DFT results

Q: What does r2SCAN ΔSCF give for a silicon–carbon defect pair (SiN–CN) in beta-silicon nitride in P6<sub>3</sub>/m, #176 (charge 0, on the N site with 3 Si at 1.73 Å, atom: Si with 1 C at 1.93 Å and 3 Si at 2.17 Å, part of the defect) (remark: such values missed their lab check; the frozen core may make Si's shifts 10 to 20% too large)?
A: The core-level Si 2p binding-energy shift (relative to the perfect crystal) is -3.73 eV, the initial-state part of the Si 2p shift (relative to the perfect crystal) is -3.08 eV and the final-state (screening) part of the Si 2p shift (relative to the perfect crystal) is -0.65 eV.

Task: estimate the HSE06 ΔSCF on r2SCAN geometries result for a vacancy–germanium defect pair (VC–GeSi) in 4H-silicon carbide (4H polytype, charge +2, on the C site with 4 Si at 1.89 Å and the Si site with 4 C at 1.89 to 1.90 Å, atom: Si with 3 C at 1.85 Å, 2.0 Å from the defect) (remark: such values missed their lab check; the frozen core may make Si's shifts 10 to 20% too large).
Answer: core-level Si 2p binding-energy shift (relative to the same site in the perfect crystal) 1.11 eV and core-level Si 2p binding-energy shift (relative to the mean over Si's sites in the perfect crystal) 1.13 eV

Task: estimate the HSE06 ΔSCF on r2SCAN geometries result for Sb on Si's site next to interstitial F in diamond cubic Si in Fd-3m (charge 0, atom: Si with 1 F at 1.76 Å, 3 Si at 2.36 Å and 1 Sb at 2.71 Å, 1.8 Å from the defect) (remark: such values missed their lab check; one k-point can split like atoms by about 0.3 eV; the frozen core may make Si's shifts 10 to 20% too large).
Answer: core-level Si 2p binding-energy shift (relative to the perfect crystal) 0.59 eV

Task: estimate the r2SCAN ΔSCF on HSE06 geometries result for a Si atom (bonded to 1 O at 1.68 Å and 3 Si at 2.36 to 2.39 Å; 1.7 Å from the defect's centre; 2.5 Å into the Si from the interface) at a regular Si-Si bond with added 2 H (charge 0; 1.3 Å into the Si from the interface) in a stack of (001)Si/SiO<sub>2</sub> structure (model no. 2) (remark: atoms' shifts narrowly missed their lab check; one small model of the interface; atoms move off their sites; the named bond stays whole, and another breaks; the frozen core made Si's shifts 12% too large in test molecules).
Answer: core-level Si 2p binding-energy shift (relative to the same atom without the defect) -0.03 eV

Task: estimate the PBEsol ΔSCF on HSE06 geometries result for a Si atom (bonded to 3 O at 1.64 to 1.65 Å and 1 Si at 2.62 Å; 1.3 Å from the defect's centre; 3.1 Å into the amorphous SiO2 from the interface) at an O vacancy (charge 0; 3.0 Å into the amorphous SiO2 from the interface) in a stack of SiO<sub>2</sub> on (001)-oriented Si<sub>0.75</sub>Ge<sub>0.25</sub> strained to match the silicon lattice (remark: atoms' shifts narrowly missed their lab check; one small model of the interface; the alloy is an ordered stand-in; a final state kept from drawing electrons into an empty level; the frozen core made Si's shifts 12% too large in test molecules).
Answer: core-level Si 2p binding-energy shift (relative to the same atom without the defect) -0.60 eV, initial-state part of the Si 2p shift (relative to the same atom without the defect) -0.02 eV and final-state (screening) part of the Si 2p shift (relative to the same atom without the defect) -0.58 eV

Q: What does r2SCAN ΔSCF on HSE06 geometries give for a Si atom (bonded to 4 O at 1.56 to 1.76 Å; 0.0 Å from the defect's centre; 4.3 Å into the amorphous SiO2 from the interface at the Si face (0001) of 4H-SiC) at a Si dangling bond (backed by three O) (charge +1; 4.3 Å into the amorphous SiO2 from the interface at the Si face (0001) of 4H-SiC) in a stack of SiO2 on the polar faces of 4H-SiC (remark: atoms' shifts narrowly missed their lab check; one small model of the interface; the frozen core made Si's shifts 12% too large in test molecules)?
A: The core-level Si 2p binding-energy shift (relative to the same atom without the defect) is 2.36 eV.

Task: estimate the HSE06 ΔSCF result for a Si atom (bonded to 1 O at 1.70 Å and 2 Si at 2.44 to 2.46 Å; 1.3 Å from the defect's centre; 1.7 Å into the Si from the interface) at a Si vacancy (charge 0; 0.6 Å into the Si from the interface) in a stack of Si<sub>4</sub>O<sub>5</sub>N<sub>2</sub>-on-silicon system with (001) substrate orientation (remark: atoms' shifts narrowly missed their lab check; one small model of the interface; atoms move off their sites; the frozen core made Si's shifts 12% too large in test molecules).
Answer: core-level Si 2p binding-energy shift (relative to the same atom without the defect) 1.79 eV

Task: estimate the r2SCAN ΔSCF on HSE06 geometries result for a Si atom (bonded to 4 N at 1.72 to 1.84 Å; 1.3 Å into the amorphous Si3N4 from the interface at the N face (000-1) of GaN) in a stack of Si<sub>3</sub>N<sub>4</sub> on the polar planes of GaN (remark: atoms' shifts narrowly missed their lab check; one small model of the interface; the frozen core made Si's shifts 12% too large in test molecules).
Answer: core-level Si 2p binding-energy shift (relative to the mean line inside the amorphous Si3N4) 0.23 eV